- gas-phase EI fragmentation HCS + e⁻ → [CS]⁺ + H + 2e⁻: r2SCAN-D4//ωB97X-D3(BJ) (remark: not checked against measurements) thermochemical threshold at 0 K 13.58 eV
- gas-phase ion-pair formation e⁻ + GaF3(OMe2) → GaF3⁻ + Me2O⁺ + e⁻: r2SCAN-D4//ωB97X-D3(BJ) (remark: not checked against measurements) thermochemical threshold at 0 K 8.84 eV
- gas-phase dissociative electron attachment e⁻ + Mo(O)Me → MoO⁻ + CH3: r2SCAN-D4//ωB97X-D3(BJ) (remark: not checked against measurements; a ground state's spin is unsure) thermochemical threshold at 0 K 1.81 eV
- gas-phase ion-pair formation e⁻ + Si(NH2)(NMe2) → Si(NH2)⁺ + NMe2⁻ + e⁻: B2GP-PLYP-D3(BJ)//ωB97X-D3(BJ) (remark: not checked against measurements) thermochemical threshold at 0 K 10.07 eV
- gas-phase dissociative ionization e⁻ + InMe(Me-amd) → InMe + Me-amd⁺ (rearranged) + 2 e⁻, Me-amd: N,N'-dimethylacetamidinato: ωB97M-V//ωB97X-D3(BJ) (remark: not checked against measurements) thermochemical threshold at 0 K 10.12 eV
- gas-phase dissociative electron attachment e⁻ + SiMe2(NCO) → SiMe(NCO)⁻ + CH3: PBE0-D3(BJ)//ωB97X-D3(BJ) (remark: not checked against measurements) thermochemical threshold at 0 K 1.58 eV
- the gas-phase dissociative electron attachment e⁻ + InCl2(dmae) → InCl(dmae) + Cl⁻, dmae: 2-dimethylaminoethoxo: B2GP-PLYP-D3(BJ)//ωB97X-D3(BJ) (remark: not checked against measurements) thermochemical threshold at 0 K 0.52 eV
- gas-phase DEA channel TaCl₅(thf) + e⁻ → TaCl₅⁻ + THF, thf: tetrahydrofuran: PBE0-D3(BJ)//ωB97X-D3(BJ) (remark: not checked against measurements) thermochemical threshold at 0 K -1.44 eV
- gas-phase dissociative ionization e⁻ + MoCp(NH2) → MoCp⁺ + NH2 + 2 e⁻: ωB97M-V//ωB97X-D3(BJ) (remark: not checked against measurements) thermochemical threshold at 0 K 9.99 eV
- gas-phase dissociative electron attachment e⁻ + GeHMeCl2 → GeHCl2⁻ + CH3: r2SCAN-D4//ωB97X-D3(BJ) (remark: not checked against measurements) thermochemical threshold at 0 K 0.19 eV
- gas-phase ion-pair formation e⁻ + GaMe2Cl → GaMe2⁺ + Cl⁻ + e⁻: r2SCAN-D4//ωB97X-D3(BJ) (remark: not checked against measurements) thermochemical threshold at 0 K 7.12 eV
- gas-phase dissociative electron attachment e⁻ + WEtCl5 → WEtCl4⁻ + Cl: PBE0-D3(BJ)//ωB97X-D3(BJ) (remark: not checked against measurements) thermochemical threshold at 0 K -0.85 eV
- gas-phase EI fragmentation pathway WOF + e⁻ → WF + O⁺ + 2e⁻: ωB97M-V//ωB97X-D3(BJ) (remark: not checked against measurements) thermochemical threshold at 0 K 21.41 eV
- gas-phase dissociative ionization e⁻ + CF3CH=CF2 → CF3CCF2⁺ (rearranged) + H + 2 e⁻, parent molecule: 1,1,3,3,3-pentafluoropropene: B2GP-PLYP-D3(BJ)//ωB97X-D3(BJ) (remark: this method's mean absolute error is over its lab check's limit) thermochemical threshold at 0 K 12.70 eV
- gas-phase EI fragmentation pathway Mo(O)HCl + e⁻ → Mo(O)H + Cl⁺ + 2e⁻: CCSD(T)//ωB97X-D3(BJ) (remark: not checked against measurements; some of this molecule's thresholds have a large triples correction) thermochemical threshold at 0 K 17.58 eV
- the gas-phase ion-pair formation e⁻ + CHF2CN → CHFCN⁺ + F⁻ + e⁻, parent molecule: difluoroacetonitrile: PBE0-D3(BJ)//ωB97X-D3(BJ) (remark: not checked against measurements) thermochemical threshold at 0 K 11.09 eV